DFT results

CdHg3Ta18Ti2 [P4mm, tetragonal], (001)-oriented surface by RPBE => adsorption energy of H by RPBE 0.30 eV, adsorption energy of OH by RPBE 0.36 eV, adsorption energy of H less that of OH by RPBE -0.06 eV
Mg2Sn5Te8 [P-3m1], (0001) surface by r2SCAN => surface energy 0.1 J/m²
Ga2CoLa3 [P4/mmm, tetragonal] by r2SCAN => bulk modulus 55 GPa
ScLuAs2 [I41/amd, tetragonal] by r2SCAN => bulk modulus 88 GPa